Computed values

DD-r²SCAN gives a Ca substitutional on Al adjacent to a Ti substitutional on Al in wurtzite AlN (in its lowest form at each charge) (remark: its two charges lie on unlike sites or axes; not checked against measurements) a transition level above valence band (+1/0) of 1.09 eV, a pressure coefficient of the transition level's height above the valence band (+1/0) of 0 meV/GPa and a pressure coefficient of the transition level's depth below the conduction band (+1/0) of 44 meV/GPa.
r²SCAN with HSE06 band edges gives interstitial P in Al8SbAs7 in F-43m (an ordered alloy) (remark: a lower state may be missing; the guest may have taken a host atom's site; a charge may not be stable; an unsure finite-size correction; may be too deep) a transition level above valence band (+3/+1) of 0.10 eV and a transition level below conduction band (+3/+1) of 1.56 eV.
DD-r²SCAN predicts that a Sr substitutional on Hf adjacent to an O vacancy in monoclinic HfO2 (on the O site with 3 Hf neighbours at a mean 2.08 Å, net spin 1 μB at charge +1 and 0 μB at charge 0) (remark: one charge is never the lowest (negative U); the host itself traps this carrier about as well) has a transition level above valence band (+1/0) of 0.96 eV and a transition level below conduction band (+1/0) of 5.62 eV.
r²SCAN with HSE06 band edges gives Al on C's site in Si2CN4 in Aea2 (remark: the carriers may be the host's own; the host's gap may be too narrow; this method missed its lab check) a transition level above valence band (0/-1) of 2.37 eV and a transition level below conduction band (0/-1) of 3.41 eV.